Simulation summary

The reaction [C5H8N]* + Ru(EtCp)2 → EtCp* + [C5H8N]Ru(EtCp)* (Ru(EtCp)2 = bis(ethylcyclopentadienyl)ruthenium) at a full inhibitor layer of pentanenitrile (bound by BuCN → C5H8N* + ½ H2; 2.8 per nm²), less one molecule per cell, on bare TiN(100) (1.78 nm² cell) was studied in rev-vdW-DF2//r2SCAN+rVV10 (remark: not checked against measurements; from a constrained structure, not a true saddle; its electronic state is in doubt; the constraint may raise the top), where its transition-state energy (relative to the separated reactants) equals 1.73 eV and its activation barrier (from the adsorbed state) equals 2.98 eV.
Within transition-state theory on HSE06-D3(BJ)//r2SCAN+rVV10, acetone adsorbed on amorphous HfO2 with 6.7 OH/nm² (1.19 nm² supercell, gas pressure 10 Pa) (remark: not checked against measurements; one patch of a glass that a learned potential made) is found to have a log10 of the equilibrium fractional coverage by the intact molecule, ignoring reactions (250 °C) of -3.3.
Within transition-state theory on ωB97M-V//r2SCAN+rVV10, trihydrido(trimethylamine)aluminium adsorbed on a full inhibitor layer of (dimethylamino)trimethylsilane (bound by SiMe3(NMe2) + H* → SiC3H9* + C2H7N; 2.8 per nm²) on amorphous SiO2 with 4.1 OH/nm² (1.45 nm² supercell, gas pressure 10 Pa) (remark: not checked against measurements; one patch of a glass that a learned potential made; the slab has a lower form; with estimated vibrations) is found to have a log10 of the equilibrium fractional coverage by the intact molecule, ignoring reactions (250 °C) of -8.2.
MoCl5 adsorbed on (2×1)-O/W(110) with 1/2 ML of O at 3-fold sites (1.13 nm² of surface per supercell) was studied in r2SCAN+rVV10, where its shortest distance from the molecule's Cl to the surface's W equals 2.52 Å, its elongation of the molecule's most stretched Mo-Cl bond on adsorption equals 20 % and its net Bader charge of the adsorbed molecule equals -0.66 e.